Simulation summary

Q: What does r2SCAN+D4 give for Se1 Ta1 Ti1 in #129?
A: The calculated band gap is 0.00 eV.

Task: estimate the HSE06 with spin-orbit coupling result for As4 Be1 Cd1 Sn2 in #121.
Answer: calculated band gap 0.55 eV

Q: What does DD-r2SCANH with spin-orbit coupling give for olivine-type CaYGaO4 in #62?
A: The calculated band gap is 6.78 eV.

Q: What does r2SCAN give for Sr2Ir2Ge in C2/c?
A: The calculated band gap is 0.00 eV.